Simulation summary

[r2SCAN with HSE06 band edges] Y3Zr on top of amorphous ZrO2 (remark: a learned potential made the glass; doubtful): Schottky barrier height for holes = 4.284 eV
[r2SCAN with hybrid band edges] amorphous B0.7Ca0.3O1.35 in contact with 4H-SiC (remark: a learned potential made the glass): valence band discontinuity (barrier for holes from the semiconductor into the insulator) = 3.42 eV
[r2SCAN with HSE06 band edges] crystalline Zr3Mo on top of amorphous Al2O3, interfacial oxygen 7 nm⁻² (remark: a learned potential made the glass; doubtful): Schottky barrier height for holes = 5.318 eV
[r2SCAN with HSE06 band edges] largely disordered Tl3Nb on amorphous Al2O3 (remark: a learned potential made the glass; doubtful): Schottky barrier height for holes = 4.415 eV
[r2SCAN with HSE06 band edges] Ti3W on top of amorphous Al2O3 (remark: a learned potential made the glass; doubtful): Schottky barrier height for holes = 4.674 eV
[r2SCAN with HSE06 band edges] crystalline W on top of amorphous HfSiO4, interfacial oxygen 4.5 nm⁻² (remark: a learned potential made the glass; doubtful): Schottky barrier height for holes = 3.994 eV
[r2SCAN with hybrid band edges] amorphous Zn0.7Al0.3O1.15 in contact with GaN (remark: a learned potential made the glass): valence band discontinuity (barrier for holes from the semiconductor into the insulator) = 0.919 eV
[r2SCAN with HSE06 band edges] largely disordered Pt3Sr on top of amorphous Al2O3, interfacial oxygen 7 nm⁻² (remark: a learned potential made the glass; doubtful): Schottky barrier height for holes = 3.557 eV